Calculated properties

r²SCAN+rVV10 predicts that the H-decorated V_S near the interface between amorphous SiO₂ and monolayer MoS₂ (1.5 Å into the monolayer MoS2 from interface 1) (remark: one site in one model; a nearby site is lower; a lower state of another sort isn't counted; includes a wider rearrangement of the stack; not checked against measurements) has an E_bind of H (isolated-atom reference, positive = stable against loss of the atom), same charge -2 with and without the atom of 2.70 eV.

rev-vdW-DF2 gives the reaction HCOOH* → CHOH* + O* on Ru(0001) precovered with 2.9 PF3 per nm² (1.02 nm² cell) (remark: this method missed its lab check on clean surfaces' barriers; any barrier to entering the layer is left out) a transition-state energy referenced to the vapor-phase reactant of -0.18 eV.

r²SCAN predicts that a Ga atom (bonded to 4 O at 1.79 to 1.91 Å) in amorphous InGaZnO_x (In/Ga/Zn molar ratio 1/4/1) (defect-free, quenched sample 5) (remark: such values missed their lab check; a learned potential made the glass) has a ⁷¹Ga quadrupole coupling constant (C_Q) of -19.1 MHz and an electric field gradient asymmetry parameter of 0.64.

HSE06 predicts that N substituting for O near the SiO₂/Al₀.₂₅Ga₀.₇₅N interfaces on both polar faces (5.6 Å into the amorphous SiO2 from interface 1, the metal face, (0001), of Al0.25Ga0.75N against SiO2, at a site bonded to 2 Si) (remark: one site in one model; this method missed its lab check) has a +1/0 trap level above the Al₀.₂₅Ga₀.₇₅N valence band edge of 0.43 eV, a thermodynamic transition level (+1/0), energy below the conduction band edge of Al₀.₂₅Ga₀.₇₅N of 3.29 eV, a +1/0 CTL referenced to the VBM of amorphous SiO₂ of 1.45 eV, an E_c − E(+1/0), amorphous SiO₂ of 6.02 eV, a 0/-1 trap level above the Al₀.₂₅Ga₀.₇₅N valence band edge of 2.54 eV and a thermodynamic transition level (0/-1), energy below the conduction band edge of Al₀.₂₅Ga₀.₇₅N of 1.18 eV.

rev-vdW-DF2 gives the reaction MoH2Cp2* + H* → MoH2(Cp)* + CpH* on Mo(321) precovered with 10.8 H per nm² (1.67 nm² cell) (remark: this method missed its lab check on clean surfaces' barriers; an adsorbate's ring lies on the surface, and has nearly left its metal; a lower path, on which other bonds change too, may exist; only an estimate, as no saddle converged) an E_a relative to separately adsorbed reactants of 2.06 eV.

HSE06 predicts that Zr on Al's site next to interstitial H in α-Al2O3 (R-3c) (charge +1, spin 1/2, about C1 symmetry, nucleus: O with 4 Al at 1.88 to 1.99 Å and 1 H at 2.15 Å, 2.15 Å from the atom with the most spin) (remark: this charge is never the stable one) has an isotropic ¹⁷O hyperfine constant A_iso of -16.9 MHz, an anisotropic ¹⁷O hyperfine coupling constant b (A∥ = a + 2b) of -5.92 MHz, a ¹⁷O quadrupole coupling constant of 2.11 MHz, an asymmetry parameter η of 0.47, a Voronoi atomic spin population ρ of 0.031 electrons and an atomic s spin population ρ_s (PAW sphere) of 0.002 electrons.

r²SCAN gives a Ga atom (bonded to 5 O; 3.76 Å from the defect) at an O vacancy holding one H (charge -1; as H on metal; the missing O was bonded to 3 In and 1 Ga; nearest metals Ga at 1.5 Å, In at 2.4 Å, In at 2.4 Å, In at 2.5 Å and Ga at 3.6 Å) in amorphous indium gallium oxide with an atomic In:Ga ratio of 1:1 (remark: not checked against measurements; a learned potential made the glass; it may ionize in a larger cell; metals trap two of the electrons, and in HSE06 such forms are almost never as stable as charge +1; without the cell's charged background, about 0.2 eV higher per unit of positive charge; with the core hole its sign may differ) a Ga 1s BE shift (initial state only) vs. mean Ga BE of the defect-free film of -0.25 eV and an initial-state Ga 1s core-level binding energy shift relative to the same atom in the defect-free structure of -0.01 eV.

RPBE//rev-vdW-DF2 gives the elementary step Ir(CH₂CHCH₂)(CO)* + * → Ir(CO)* + CH₂CHCH₂* on Ir(100) (remark: this method puts whole depositions too far uphill) a ΔE of reaction with adsorbates at infinite separation of -0.16 eV.